| formula | system | method | remark | energy relative to AbBcA BaCcB stacking [meV per unit cell] |
|---|---|---|---|---|
| a bilayer of α-In2Se3 (fourfold side up) on α-In2Se3 (fourfold side down) in AbBcA AcBbA stacking | at +2% biaxial strain, sites lettered from the bottom, anions in capitals | HSE06-D3(BJ) on r2SCAN+rVV10 geometries | not checked against measurements; sensitive to the layer spacing, which this method didn't relax | 177.30 |